formula	space group	functional	result
Cr2Tl	I4/mmm	SCAN	near-Fermi-level density of states (DOS, window half-width ≈ 0.2 eV) 0.757 states/eV per atom; Fermi-surface average of vF 3.603 10⁵ m/s
SrCuSn	P63/mmc	GGA-PBEsol	near-Fermi-level density of states (DOS, window half-width ≈ 0.2 eV) 0.906 states/eV per atom; GH 19.54 GPa; Young's modulus (Voigt–Reuss–Hill average) 51.52 GPa; single-crystal elastic constant C11 90.25 GPa; single-crystal elastic constant C12 53.29 GPa; single-crystal elastic constant C13 35.06 GPa